DFT results

DFT-LDA run on alpha-germanium nitride (remark: doubtful: it includes the strain energy of another functional's geometry) finished: formation energy = -0.31 eV/atom; vs experimental value: Ge3N4 (phase not stated): formation enthalpy -65.3 kJ/mol (298 K)
rev-vdW-DF2 run on NbSe4V (P2_1/c), spins ferromagnetic (remark: doubtful: it includes the strain energy of another functional's geometry) finished: formation energy = -0.64 eV/atom
GGA-PBE run on Li4OS3Sn (Cmc2_1) finished: formation energy = -1.22 eV/atom
GGA-PBE run on SiSn (Pm-3m) finished: formation energy = 0.47 eV/atom